Simulation summary

1. intermetallic Ni₂AuSn (#131): PBE average DOS within approximately ±0.4 eV of the Fermi level 0.609 states/eV per atom, shear modulus (VRH average) 28.51 GPa, Young's modulus (Voigt–Reuss–Hill average) 80.19 GPa, energy relative to the Fm3̄m ordering 58.53 meV atom⁻¹
2. ClF₄K (#140): r2SCAN+D3(BJ) (remark: doubtful: it includes the strain energy of another functional's geometry) formation energy per atom -1.57 eV atom⁻¹
3. ordered In₀.₅Al₀.₅N (#26), biaxial ε∥ = +0.8%, (001) plane: PBE calculated minimum direct band gap 1.243 eV; vs lab value: In0.5Al0.5N (alloy, wurtzite, P63mc): optical gap 2.56 eV (film, sputtered on sapphire, degenerate n-type 10^20-10^21 cm-3, Burstein-Moss shifted)
4. ordered SnS₁.₅Se₀.₅ (#156): SevenNet-0+D3(BJ) (machine-learned potential) volume 22.7 Å^3/atom
5. Pt2Mo-type VNi2 (Immm), +2% uniaxial strain along [100]: MEAM (force field) energy relative to the unstrained structure 2.865 meV atom⁻¹, longitudinal stress in uniaxial tension (+) or compression (−) 3.679 GPa
6. hexagonal Mg₂Ni: LDA average DOS within approximately ±0.4 eV of the Fermi level 0.466 states/eV per atom
7. hafnium nickel silicide HfNiSi₂ (#123): revPBE calculated energy gap 0.00 eV
8. intermetallic Nb₃Ag (#10): PET-OMAD-S (machine-learned potential) shear modulus (VRH average) 42.10 GPa, Young's modulus (Voigt–Reuss–Hill average) 115.5 GPa, ν_VRH 0.371, vL (polycrystal) 4.707 km s⁻¹, transverse elastic wave velocity in the polycrystal 2.130 km s⁻¹, θD from the mean sound velocity 276.5 K